DFT results

With r²SCAN, we obtain for Hf2GeN (space group P63/mmc) a real part ε_1 of the complex permittivity for 633 nm light of -3.0 and an imaginary part of the relative permittivity at 633 nm of 17.
Calculations on CaSn5 (space group Immm) with r²SCAN yield a real part ε_1 of the complex permittivity for 633 nm light of -24 and an imaginary part of the relative permittivity at 633 nm of 19.
Calculations on MgGa2Sn2 (space group P4/mbm) with r²SCAN yield a real part ε_1 of the complex permittivity for 633 nm light of -37 and an imaginary part of the relative permittivity at 633 nm of 30.
With r2SCAN+rVV10, we obtain for AgSn2SeS3 (space group R-3m) a real part ε_1 of the complex permittivity for 633 nm light of 10 and an imaginary part of the relative permittivity at 633 nm of 3.8.
With r²SCAN, we obtain for ScPd9Te2 (space group P4/mmm) a real part ε_1 of the complex permittivity for 633 nm light of -0.40 and an imaginary part of the relative permittivity at 633 nm of 26.
Calculations on C14 Laves phase Na2Ba with r²SCAN yield a real part ε_1 of the complex permittivity for 633 nm light of -8.8 and an imaginary part of the relative permittivity at 633 nm of 4.4.
Calculations on Ca2Au9Zn3 (space group C222) with r²SCAN yield a real part ε_1 of the complex permittivity for 633 nm light of -15 and an imaginary part of the relative permittivity at 633 nm of 19.
With r2SCAN+rVV10, we obtain for Yb3SbBr3 (space group Pm-3m) a real part ε_1 of the complex permittivity for 633 nm light of 6.0 and an imaginary part of the relative permittivity at 633 nm of 2.0.
With r²SCAN, we obtain for SrPt5Si2 (space group Immm) a real part ε_1 of the complex permittivity for 633 nm light of -3.1 and an imaginary part of the relative permittivity at 633 nm of 19.
Calculations on NiCuAs2 (space group P-3m1) with r²SCAN yield a real part ε_1 of the complex permittivity for 633 nm light of -18 and an imaginary part of the relative permittivity at 633 nm of 23.
Calculations on PrNi2Sn2 (space group I4/mmm) with r²SCAN yield a real part ε_1 of the complex permittivity for 633 nm light of 4.7 and an imaginary part of the relative permittivity at 633 nm of 8.8.
With r²SCAN, we obtain for Ba4AuN (space group Cmcm) a real part ε_1 of the complex permittivity for 633 nm light of 1.7 and an imaginary part of the relative permittivity at 633 nm of 4.0.
With r²SCAN, we obtain for Zr2NbZn6 (space group P6/mmm) a real part ε_1 of the complex permittivity for 633 nm light of 2.4 and an imaginary part of the relative permittivity at 633 nm of 20.
With r²SCAN, we obtain for SrAlF6 (space group R-3m) a real part ε_1 of the complex permittivity for 633 nm light of 0.57 and an imaginary part of the relative permittivity at 633 nm of 0.58.
With r²SCAN, we obtain for Pt3Zn2Al (space group P-3m1) a real part ε_1 of the complex permittivity for 633 nm light of -7.7 and an imaginary part of the relative permittivity at 633 nm of 8.4.
Calculations on ScZrPd2 (space group P4/mmm) with r²SCAN yield a real part ε_1 of the complex permittivity for 633 nm light of -8.7 and an imaginary part of the relative permittivity at 633 nm of 7.7.
Calculations on La2Ag5Zn5 (space group Pmmm) with r²SCAN yield a real part ε_1 of the complex permittivity for 633 nm light of -11 and an imaginary part of the relative permittivity at 633 nm of 16.
Calculations on Ba2Ag3Au (space group Fmmm) with r²SCAN yield a real part ε_1 of the complex permittivity for 633 nm light of -6.8 and an imaginary part of the relative permittivity at 633 nm of 12.
With r²SCAN, we obtain for ordered Mg0.5Zn0.5Al2 (space group Pmmm) a real part ε_1 of the complex permittivity for 633 nm light of -41 and an imaginary part of the relative permittivity at 633 nm of 31.
With r²SCAN, we obtain for Fe3C (space group P6322) a real part ε_1 of the complex permittivity for 633 nm light of 3.0 and an imaginary part of the relative permittivity at 633 nm of 23.
With r²SCAN, we obtain for V6PtIn (space group Pm-3) a real part ε_1 of the complex permittivity for 633 nm light of -1.2 and an imaginary part of the relative permittivity at 633 nm of 31.
With r²SCAN, we obtain for CaZn5Al2 (space group Immm) a real part ε_1 of the complex permittivity for 633 nm light of -1.8 and an imaginary part of the relative permittivity at 633 nm of 22.
Calculations on Sc4BiS2 (space group Cmcm) with r²SCAN yield a real part ε_1 of the complex permittivity for 633 nm light of -0.43 and an imaginary part of the relative permittivity at 633 nm of 13.
Calculations on NbMnFeSn (space group F-43m) with r²SCAN yield a real part ε_1 of the complex permittivity for 633 nm light of 1.8 and an imaginary part of the relative permittivity at 633 nm of 19.
Calculations on Sc4RuIr2Sn (space group R-3m) with r²SCAN yield a real part ε_1 of the complex permittivity for 633 nm light of -2.0 and an imaginary part of the relative permittivity at 633 nm of 14.
With r²SCAN, we obtain for Ni5P4 (space group P63mc) a real part ε_1 of the complex permittivity for 633 nm light of 1.9 and an imaginary part of the relative permittivity at 633 nm of 22.
Calculations on Ni12GaB5 (space group Immm) with r²SCAN yield a real part ε_1 of the complex permittivity for 633 nm light of -6.4 and an imaginary part of the relative permittivity at 633 nm of 22.
With r²SCAN, we obtain for V2RhC (space group R-3m) a real part ε_1 of the complex permittivity for 633 nm light of -7.1 and an imaginary part of the relative permittivity at 633 nm of 27.
Calculations on BaCuZnSi2 (space group I-4m2) with r²SCAN yield a real part ε_1 of the complex permittivity for 633 nm light of 5.8 and an imaginary part of the relative permittivity at 633 nm of 14.
Calculations on MnGa2AsO8 (space group Cmmm) with r2SCAN+U yield a real part ε_1 of the complex permittivity for 633 nm light of 4.6 and an imaginary part of the relative permittivity at 633 nm of 0.44.
Calculations on Cu2SnSeS2 (space group Cmc21) with r²SCAN yield a real part ε_1 of the complex permittivity for 633 nm light of 9.1 and an imaginary part of the relative permittivity at 633 nm of 8.2.
With r²SCAN, we obtain for HfZrAg6 (space group Pmm2) a real part ε_1 of the complex permittivity for 633 nm light of -0.13 and an imaginary part of the relative permittivity at 633 nm of 18.